reduced-density amorphous InGaZnO4 (ρ = 5.24 g cm⁻³), O atom (bonded to 2 In and 2 Zn; to 2 In and 1 Zn without the defect; 2.37 Å from the defect) at interstitial H (charge -1; as H on metal; nearest metals In at 1.8 Å, In at 1.9 Å, Zn at 2.6 Å, Ga at 2.8 Å and In at 3.4 Å) by LAK on r2SCAN geometries (remark: such values missed their lab check; a learned potential made the glass; usually not the lowest form at this charge; includes a lasting rearrangement of the glass) → quadrupole coupling C_Q of ¹⁷O -2.39 MHz
non-centrosymmetric orthorhombic HfO2 (Pca2_1) with a cation-site La fraction of 12.5%, a compensating O-site vacancy fraction of 3.12% and dopant clustering on adjacent sites, σ = 0, Hf28La4O62 simulation cell, monodomain, direction 1 = longest axis, direction 3 = +P defined from the fluorite structure by r2SCAN+rVV10 (remark: not checked against measurements; the polar phase is strongly distorted) → elastic constant C44 65 GPa, elastic constant C55 67 GPa, elastic constant C66 99 GPa
decomposition of adsorbed Ta(NH3)F3 to adsorbed Ta(NH3)F2 and adsorbed F on the nitrogen-terminated (10-11) face of ε-TaN by r2SCAN+rVV10//rev-vdW-DF2 (remark: the same calculation in rev-vdW-DF2 missed its lab check; the barrier may be too low, as DFT didn't follow the whole path) → activation barrier from the adsorbed reactant 0.33 eV
Y_Zr at the 180° domain wall on (100) in polar orthorhombic ZrO2 (space group Pca2_1), no sign change of the tetragonal X2⁻ mode, polar layers in register, net charge -1, defect at fractional position (0, 0, 0) of the nonpolar parent, wall area 51 Å² per defect, wall migration by the shift-inside path (O stays in its cation tetrahedron) by r2SCAN+rVV10 (remark: not checked against measurements; the fixed cell favours places midway through a step; depends on the cell's width; uncorrected for its images' field, which can attract the wall) → barrier for the wall to step through the defect (easier direction) 0.023 eV, barrier for the wall to step through the defect (harder direction) 0.024 eV, highest overall climb for the wall to pass the defect (easier direction) 0.232 eV, highest overall climb for the wall to pass the defect (harder direction) 0.237 eV
polar orthorhombic (Pca21) HfO2 with Eu on 6.25% of the cation sites and compensating vacancies on 1.56% of the O sites, fully relaxed (zero stress), one Hf30Eu2O63 SQS realization, single ferroelectric domain, Voigt axes 1 ∥ long lattice vector and 3 ∥ P counted from fluorite by HSE06 (remark: not checked against measurements) → elastic constant C11 351 GPa, elastic constant C22 396 GPa, elastic constant C33 393 GPa, elastic constant C23 127 GPa, elastic constant C13 103 GPa, elastic constant C12 137 GPa
parallel two-layer InSe with the top layer sliding from BccB to CaaC over an AbbA bottom layer, vertical pressure Pz = 2 GPa, site labels in bottom-up order, uppercase anions by LDA (remark: the same calculation in r2SCAN+rVV10 missed its lab check) → width of a shear domain wall (Frenkel-Kontorova model) 2.21 nm
initially bare Si0.5Ge0.5(100), with buckled dimers (p(2×2)), after adsorbing 4.9 HCl per nm², removal of one surface atom as GeCl4(g), 1.23 nm² surface cell by HSE06//r2SCAN+rVV10 (remark: not checked against measurements; a rebuilt layer, which a real surface needn't reach; an upper bound; one random arrangement of the alloy) → removal energy (at the easiest site found, with any ligands taken from the surface) 4.04 eV
neutral S atom interacting with a neutral Sc atom in vacuum, lowest-lying state found, unrestricted orbitals by scalar-relativistic PBE0 (remark: unlike r2SCAN's) → net number of unpaired spins (0.4 Å apart) 3, net number of unpaired spins (1.2 Å apart) 1